AlP/GaAs0.875P0.125 on GaP(110)
functional: HSE06 + spin-orbit coupling
conduction-band edge of the second layer above that of the first layer: 0.338 eV
valence-band edge of the first layer above that of the second layer: -1.29 eV
calculated band gap of the first layer: 2.19 eV
calculated band gap of the second layer: 1.24 eV

GaAs0.5625Sb0.4375/In0.3125Al0.6875As on AlAs0.75Sb0.25(001)
functional: HSE06 + spin-orbit coupling
conduction-band edge of the second layer above that of the first layer: 0.307 eV
valence-band edge of the first layer above that of the second layer: 0.784 eV
calculated band gap of the first layer: 0.796 eV
calculated band gap of the second layer: 1.89 eV

In0.8125Ga0.1875As/In0.125Al0.875As0.6875Sb0.3125 on InP(001)
functional: HSE06 + spin-orbit coupling
conduction-band edge of the second layer above that of the first layer: 0.993 eV
valence-band edge of the first layer above that of the second layer: 0.169 eV
calculated band gap of the first layer: 0.421 eV
calculated band gap of the second layer: 1.58 eV

GaP0.1875Sb0.8125/In0.25Al0.75P on In0.27Ga0.73As(001)
functional: HSE06 + spin-orbit coupling
conduction-band edge of the second layer above that of the first layer: -0.404 eV
valence-band edge of the first layer above that of the second layer: 1.45 eV
calculated band gap of the first layer: 0.777 eV
calculated band gap of the second layer: 1.82 eV

interface of In<sub>0.5</sub>Ga<sub>0.5</sub>As<sub>0.5</sub>P<sub>0.5</sub> with In<sub>0.375</sub>Al<sub>0.5625</sub>Ga<sub>0.0625</sub>As<sub>0.125</sub>P<sub>0.875</sub>, (001) orientation, at the in-plane lattice constant of GaAs
functional: HSE06 + spin-orbit coupling
conduction-band edge of the second layer above that of the first layer: 0.204 eV
valence-band edge of the first layer above that of the second layer: 0.573 eV
calculated band gap of the first layer: 1.32 eV
calculated band gap of the second layer: 2.10 eV

In0.625Al0.25Ga0.125As/In0.625Al0.375As0.1875P0.8125 on InP(001)
functional: HSE06 + spin-orbit coupling
conduction-band edge of the second layer above that of the first layer: 0.518 eV
valence-band edge of the first layer above that of the second layer: 0.346 eV
calculated band gap of the first layer: 0.924 eV
calculated band gap of the second layer: 1.79 eV

interface of In<sub>0.3125</sub>Ga<sub>0.6875</sub>As<sub>0.125</sub>Sb<sub>0.875</sub> with In<sub>0.25</sub>Al<sub>0.75</sub>As<sub>0.3125</sub>Sb<sub>0.6875</sub>, (001) orientation, at the in-plane lattice constant of GaSb
functional: HSE06 + spin-orbit coupling
conduction-band edge of the second layer above that of the first layer: 0.627 eV
valence-band edge of the first layer above that of the second layer: 0.459 eV
calculated band gap of the first layer: 0.333 eV
calculated band gap of the second layer: 1.42 eV

interface of In<sub>0.0625</sub>Ga<sub>0.9375</sub>As<sub>0.6875</sub>P<sub>0.3125</sub> with Al<sub>0.8125</sub>In<sub>0.1875</sub>P, (001) orientation, at the in-plane lattice constant of GaAs
functional: HSE06 + spin-orbit coupling
conduction-band edge of the second layer above that of the first layer: -0.207 eV
valence-band edge of the first layer above that of the second layer: 0.771 eV
calculated band gap of the first layer: 1.47 eV
calculated band gap of the second layer: 2.04 eV

interface of Si with Sn<sub>0.0625</sub>Si<sub>0.9375</sub>, (001) orientation, at the in-plane lattice constant of Si
functional: HSE06 + spin-orbit coupling
conduction-band edge of the second layer above that of the first layer: -0.0196 eV
valence-band edge of the first layer above that of the second layer: -0.257 eV
calculated band gap of the first layer: 1.12 eV
calculated band gap of the second layer: 0.846 eV

interface of Ga<sub>0.1875</sub>In<sub>0.8125</sub>As with GaSb<sub>0.75</sub>As<sub>0.25</sub>, (001) orientation, at the in-plane lattice constant of InP
functional: HSE06 + spin-orbit coupling
conduction-band edge of the second layer above that of the first layer: 0.742 eV
valence-band edge of the first layer above that of the second layer: -0.529 eV
calculated band gap of the first layer: 0.421 eV
calculated band gap of the second layer: 0.634 eV

interface of GaSb<sub>0.3125</sub>As<sub>0.6875</sub> with AlAs, (001) orientation, at the in-plane lattice constant of AlAs
functional: HSE06 + spin-orbit coupling
conduction-band edge of the second layer above that of the first layer: 0.0330 eV
valence-band edge of the first layer above that of the second layer: 1.06 eV
calculated band gap of the first layer: 0.900 eV
calculated band gap of the second layer: 1.99 eV

interface of Sn<sub>0.0625</sub>Si<sub>0.9375</sub> with Si, (001) orientation, at the in-plane lattice constant of Si<sub>0.875</sub>Ge<sub>0.125</sub>
functional: HSE06 + spin-orbit coupling
conduction-band edge of the second layer above that of the first layer: -0.0593 eV
valence-band edge of the first layer above that of the second layer: 0.199 eV
calculated band gap of the first layer: 0.907 eV
calculated band gap of the second layer: 1.05 eV

interface of Al<sub>0.5</sub>In<sub>0.5</sub>As with AlSb<sub>0.375</sub>As<sub>0.625</sub>, (001) orientation, at the in-plane lattice constant of InP
functional: HSE06 + spin-orbit coupling
conduction-band edge of the second layer above that of the first layer: 0.306 eV
valence-band edge of the first layer above that of the second layer: -0.212 eV
calculated band gap of the first layer: 1.43 eV
calculated band gap of the second layer: 1.52 eV

interface of Ga<sub>0.6875</sub>In<sub>0.3125</sub>As with In<sub>0.25</sub>Al<sub>0.75</sub>As<sub>0.25</sub>P<sub>0.75</sub>, (001) orientation, at the in-plane lattice constant of In<sub>0.125</sub>Ga<sub>0.875</sub>As
functional: HSE06 + spin-orbit coupling
conduction-band edge of the second layer above that of the first layer: 0.336 eV
valence-band edge of the first layer above that of the second layer: 0.717 eV
calculated band gap of the first layer: 0.848 eV
calculated band gap of the second layer: 1.90 eV

interface of Ge<sub>0.90625</sub>Si<sub>0.09375</sub> with Ge<sub>0.40625</sub>Si<sub>0.59375</sub>, (001) orientation, at the in-plane lattice constant of Si<sub>0.5</sub>Ge<sub>0.5</sub>
functional: HSE06 + spin-orbit coupling
conduction-band edge of the second layer above that of the first layer: -0.316 eV
valence-band edge of the first layer above that of the second layer: 0.485 eV
calculated band gap of the first layer: 0.756 eV
calculated band gap of the second layer: 0.924 eV

In0.875Ga0.125As/In0.1875Al0.8125As0.4375Sb0.5625 on In0.84Al0.16As(001)
functional: HSE06 + spin-orbit coupling
conduction-band edge of the second layer above that of the first layer: 1.22 eV
valence-band edge of the first layer above that of the second layer: -0.0499 eV
calculated band gap of the first layer: 0.345 eV
calculated band gap of the second layer: 1.51 eV

CdTe/ZnTe on Zn0.5Cd0.5Te(110)
functional: HSE06 + spin-orbit coupling
conduction-band edge of the second layer above that of the first layer: 0.247 eV
valence-band edge of the first layer above that of the second layer: 0.0836 eV
calculated band gap of the first layer: 1.21 eV
calculated band gap of the second layer: 1.55 eV
expt.: the interface of ZnTe with CdTe: valence band offset = 0.1 eV (in size)

interface of Ga<sub>0.125</sub>In<sub>0.875</sub>As with Ga<sub>0.9375</sub>Al<sub>0.0625</sub>Sb, (001) orientation, at the in-plane lattice constant of GaSb
functional: HSE06 + spin-orbit coupling
conduction-band edge of the second layer above that of the first layer: 0.911 eV
valence-band edge of the first layer above that of the second layer: -0.489 eV
calculated band gap of the first layer: 0.218 eV
calculated band gap of the second layer: 0.640 eV

Ge0.875Sn0.125/Si0.9375Sn0.0625 on Si0.5Ge0.5(001)
functional: HSE06 + spin-orbit coupling
conduction-band edge of the second layer above that of the first layer: -0.408 eV
valence-band edge of the first layer above that of the second layer: 0.973 eV
calculated band gap of the second layer: 0.859 eV

interface of Pb<sub>0.5</sub>Sr<sub>0.5</sub>TiO<sub>3</sub> with CaSnO<sub>3</sub>, (001) orientation, at the in-plane lattice constant of SrTiO<sub>3</sub>
functional: a dielectric-dependent hybrid + spin-orbit coupling
remark: this method failed a lab check: barrier for electrons
conduction-band edge of the second layer above that of the first layer: 0.788 eV

interface of PbTiO<sub>3</sub> with CaSn<sub>0.5</sub>Hf<sub>0.5</sub>O<sub>3</sub>, (001) orientation, at the in-plane lattice constant of NdScO<sub>3</sub>
functional: a dielectric-dependent hybrid + spin-orbit coupling
remark: this method failed a lab check: barrier for electrons
conduction-band edge of the second layer above that of the first layer: 2.60 eV

interface of β-Al<sub>0.25</sub>In<sub>0.25</sub>Ga<sub>1.5</sub>O<sub>3</sub> with β-Ga<sub>0.5</sub>Al<sub>1.5</sub>O<sub>3</sub>, (−201) orientation, at the in-plane lattice constant of β-Al<sub>0.5</sub>Ga<sub>1.5</sub>O<sub>3</sub>
functional: a dielectric-dependent hybrid + spin-orbit coupling
conduction-band edge of the second layer above that of the first layer: 1.13 eV
calculated band gap of the first layer: 5.12 eV
calculated band gap of the second layer: 6.79 eV

interface of Cd<sub>0.4375</sub>Zn<sub>0.5625</sub>Se with MgTe<sub>0.25</sub>Se<sub>0.75</sub>, (001) orientation, at the in-plane lattice constant of Zn<sub>0.625</sub>Cd<sub>0.375</sub>Se
functional: HSE06 + spin-orbit coupling
conduction-band edge of the second layer above that of the first layer: 0.908 eV
valence-band edge of the first layer above that of the second layer: 0.0613 eV
calculated band gap of the first layer: 1.80 eV
calculated band gap of the second layer: 2.77 eV

interface of Ga<sub>0.375</sub>In<sub>0.625</sub>As with GaSb<sub>0.9375</sub>As<sub>0.0625</sub>, (110) orientation, at the in-plane lattice constant of InP
functional: HSE06 + spin-orbit coupling
conduction-band edge of the second layer above that of the first layer: 0.678 eV
valence-band edge of the first layer above that of the second layer: -0.803 eV
calculated band gap of the first layer: 0.553 eV
calculated band gap of the second layer: 0.428 eV

interface of In<sub>0.125</sub>Ga<sub>0.875</sub>As<sub>0.8125</sub>P<sub>0.1875</sub> with In<sub>0.3125</sub>Ga<sub>0.6875</sub>As<sub>0.9375</sub>P<sub>0.0625</sub>, (001) orientation, at the in-plane lattice constant of GaAs
functional: HSE06 + spin-orbit coupling
conduction-band edge of the second layer above that of the first layer: -0.216 eV
valence-band edge of the first layer above that of the second layer: -0.140 eV
calculated band gap of the first layer: 1.30 eV
calculated band gap of the second layer: 0.946 eV

interface of Al<sub>0.25</sub>In<sub>0.75</sub>As with In<sub>0.25</sub>Al<sub>0.75</sub>As<sub>0.25</sub>Sb<sub>0.75</sub>, (001) orientation, at the in-plane lattice constant of In<sub>0.875</sub>Al<sub>0.125</sub>As
functional: HSE06 + spin-orbit coupling
conduction-band edge of the second layer above that of the first layer: 1.02 eV
valence-band edge of the first layer above that of the second layer: -0.386 eV
calculated band gap of the first layer: 0.766 eV
calculated band gap of the second layer: 1.40 eV

In0.1875Ga0.8125As0.25Sb0.75/In0.125Al0.875As0.1875Sb0.8125 on GaSb(001)
functional: HSE06 + spin-orbit coupling
conduction-band edge of the second layer above that of the first layer: 0.780 eV
valence-band edge of the first layer above that of the second layer: 0.393 eV
calculated band gap of the first layer: 0.313 eV
calculated band gap of the second layer: 1.49 eV

interface of GaP<sub>0.1875</sub>As<sub>0.8125</sub> with AlP<sub>0.625</sub>As<sub>0.375</sub>, (001) orientation, at the in-plane lattice constant of GaAs
functional: HSE06 + spin-orbit coupling
conduction-band edge of the second layer above that of the first layer: -0.282 eV
valence-band edge of the first layer above that of the second layer: 0.718 eV
calculated band gap of the first layer: 1.46 eV
calculated band gap of the second layer: 1.90 eV

interface of In<sub>0.25</sub>Ga<sub>0.75</sub>As<sub>0.25</sub>Sb<sub>0.75</sub> with AlSb<sub>0.5</sub>As<sub>0.5</sub>, (001) orientation, at the in-plane lattice constant of InAs
functional: HSE06 + spin-orbit coupling
conduction-band edge of the second layer above that of the first layer: 0.458 eV
valence-band edge of the first layer above that of the second layer: 0.548 eV
calculated band gap of the first layer: 0.347 eV
calculated band gap of the second layer: 1.35 eV

interface of Cd<sub>0.75</sub>Hg<sub>0.25</sub>Se with Cd<sub>0.3125</sub>Hg<sub>0.6875</sub>Se, (001) orientation, at the in-plane lattice constant of GaSb
functional: HSE06 + spin-orbit coupling
conduction-band edge of the second layer above that of the first layer: -0.500 eV
valence-band edge of the first layer above that of the second layer: -0.233 eV
calculated band gap of the first layer: 0.918 eV
calculated band gap of the second layer: 0.185 eV

interface of Ga<sub>0.875</sub>In<sub>0.125</sub>Sb with AlSb<sub>0.6875</sub>As<sub>0.3125</sub>, (001) orientation, at the in-plane lattice constant of In<sub>0.75</sub>Ga<sub>0.25</sub>As
functional: HSE06 + spin-orbit coupling
conduction-band edge of the second layer above that of the first layer: 0.215 eV
valence-band edge of the first layer above that of the second layer: 0.729 eV
calculated band gap of the first layer: 0.531 eV
calculated band gap of the second layer: 1.48 eV

interface of Cd<sub>0.6875</sub>Zn<sub>0.3125</sub>Se with Mg<sub>0.75</sub>Zn<sub>0.25</sub>Se, (001) orientation, at the in-plane lattice constant of Zn<sub>0.375</sub>Cd<sub>0.625</sub>Se
functional: HSE06 + spin-orbit coupling
conduction-band edge of the second layer above that of the first layer: 0.877 eV
valence-band edge of the first layer above that of the second layer: 0.603 eV
calculated band gap of the first layer: 1.57 eV
calculated band gap of the second layer: 3.05 eV